r²SCAN gives O at a vacancy trap on the Al sublattice of AlMo3 in Pm-3n, cubic (oxygen with 4 Mo in its first coordination shell) (remark: not checked against measurements) a binding energy of interstitial O to the vacancy (positive if they attract, without zero-point energy) of 1.71 eV and a binding energy of interstitial O to the vacancy (positive if they attract, with zero-point energy) of 1.74 eV. r²SCAN+rVV10 on rescaled r²SCAN geometries gives O trapped at a vacancy of W in WC in P-6m2 (O next to 5 W and 1 C, host C displaced off the lattice sites) (remark: not checked against measurements) a binding energy of interstitial O to the vacancy (positive if they attract, without zero-point energy) of 4.36 eV and a binding energy of interstitial O to the vacancy (positive if they attract, with zero-point energy from r2SCAN) of 4.42 eV. RPBE on rescaled r²SCAN geometries gives O at a vacancy trap on the Si sublattice of pentatitanium trisilicide in P63/mcm, hexagonal (oxygen with 3 Ti in its first coordination shell) (remark: not checked against measurements; a site further from the vacancy may bind it more) a binding energy of interstitial O to the vacancy (positive if they attract, without zero-point energy) of -0.60 eV and a binding energy of interstitial O to the vacancy (positive if they attract, with zero-point energy from r2SCAN) of -0.59 eV. RPBE on rescaled r²SCAN geometries gives O at a vacancy trap on the Ir sublattice of iridium monosilicide in Pnma, orthorhombic (2 Si and 1 Ir around the oxygen atom) (remark: not checked against measurements) a binding energy of interstitial O to the vacancy (positive if they attract, without zero-point energy) of 2.23 eV and a binding energy of interstitial O to the vacancy (positive if they attract, with zero-point energy from r2SCAN) of 2.24 eV. PBEsol on rescaled r²SCAN geometries predicts that O at a vacancy trap on the Si sublattice of cobalt monosilicide in P213, cubic (1 Si and 3 Co around the oxygen atom) (remark: not checked against measurements) has a binding energy of interstitial O to the vacancy (positive if they attract, without zero-point energy) of 2.11 eV and a binding energy of interstitial O to the vacancy (positive if they attract, with zero-point energy from r2SCAN) of 2.14 eV. PBEsol on rescaled r²SCAN geometries gives O at a vacancy trap on the Ni sublattice of trinickel silicide in Pm-3m, cubic (1 Si and 2 Ni around the oxygen atom) (remark: not checked against measurements) a binding energy of interstitial O to the vacancy (positive if they attract, without zero-point energy) of 1.52 eV and a binding energy of interstitial O to the vacancy (positive if they attract, with zero-point energy from r2SCAN) of 1.56 eV. r²SCAN+rVV10 on rescaled r²SCAN geometries predicts that O at a vacancy trap on the Al sublattice of AlSc in Pm-3m, cubic (1 Al and 4 Sc around the oxygen atom) (remark: not checked against measurements) has a binding energy of interstitial O to the vacancy (positive if they attract, without zero-point energy) of 0.62 eV and a binding energy of interstitial O to the vacancy (positive if they attract, with zero-point energy from r2SCAN) of 0.62 eV. RPBE on rescaled r²SCAN geometries predicts that O bound to a monovacancy in iridium in Fm-3m, cubic (oxygen with 3 Ir in its first coordination shell) (remark: not checked against measurements) has a binding energy of interstitial O to the vacancy (positive if they attract, without zero-point energy) of 1.96 eV and a binding energy of interstitial O to the vacancy (positive if they attract, with zero-point energy from r2SCAN) of 2.00 eV. r²SCAN+rVV10 on rescaled r²SCAN geometries predicts that O at a vacancy trap on the Pt sublattice of platinum dialuminide in Fm-3m, cubic (oxygen with 3 Al in its first coordination shell) (remark: not checked against measurements; a lower, broken-up form of the interstitial isn't counted) has a binding energy of interstitial O to the vacancy (positive if they attract, without zero-point energy) of 2.44 eV and a binding energy of interstitial O to the vacancy (positive if they attract, with zero-point energy from r2SCAN) of 2.45 eV. r²SCAN predicts that O trapped at a vacancy in Au in Fm-3m (O next to 3 Au) (remark: not checked against measurements) has a binding energy of interstitial O to the vacancy (positive if they attract, without zero-point energy) of 0.38 eV and a binding energy of interstitial O to the vacancy (positive if they attract, with zero-point energy) of 0.40 eV. PBEsol on rescaled r²SCAN geometries predicts that O at a vacancy trap on the Ni sublattice of Al3Ni2 in P-3m1, trigonal (oxygen with 4 Al in its first coordination shell) (remark: not checked against measurements) has a binding energy of interstitial O to the vacancy (positive if they attract, without zero-point energy) of 0.97 eV and a binding energy of interstitial O to the vacancy (positive if they attract, with zero-point energy from r2SCAN) of 0.98 eV. r²SCAN gives O bound to a monovacancy in silver in Fm-3m, cubic (oxygen with 4 Ag in its first coordination shell) (remark: not checked against measurements) a binding energy of interstitial O to the vacancy (positive if they attract, without zero-point energy) of 0.41 eV and a binding energy of interstitial O to the vacancy (positive if they attract, with zero-point energy) of 0.43 eV. PBEsol on rescaled r²SCAN geometries predicts that O at a vacancy trap on the Ti sublattice of titanium disilicide in Cmcm, orthorhombic (oxygen with 3 Si in its first coordination shell) (remark: not checked against measurements) has a binding energy of interstitial O to the vacancy (positive if they attract, without zero-point energy) of 1.04 eV and a binding energy of interstitial O to the vacancy (positive if they attract, with zero-point energy from r2SCAN) of 1.05 eV. PBEsol on rescaled r²SCAN geometries predicts that O bound to a monovacancy in molybdenum in Im-3m, cubic (oxygen with 5 Mo in its first coordination shell) (remark: not checked against measurements) has a binding energy of interstitial O to the vacancy (positive if they attract, without zero-point energy) of 2.71 eV and a binding energy of interstitial O to the vacancy (positive if they attract, with zero-point energy from r2SCAN) of 2.69 eV. RPBE on rescaled r²SCAN geometries predicts that O bound to a monovacancy in vanadium in Im-3m, cubic (oxygen with 5 V in its first coordination shell) (remark: not checked against measurements; run without spin, though r2SCAN would give the crystal moments) has a binding energy of interstitial O to the vacancy (positive if they attract, without zero-point energy) of 0.47 eV and a binding energy of interstitial O to the vacancy (positive if they attract, with zero-point energy from r2SCAN) of 0.47 eV. r²SCAN+rVV10 on rescaled r²SCAN geometries gives O trapped at a vacancy of Nb in NbAl3 in I4/mmm (O next to 4 Al) (remark: not checked against measurements) a binding energy of interstitial O to the vacancy (positive if they attract, without zero-point energy) of 1.97 eV and a binding energy of interstitial O to the vacancy (positive if they attract, with zero-point energy from r2SCAN) of 1.97 eV.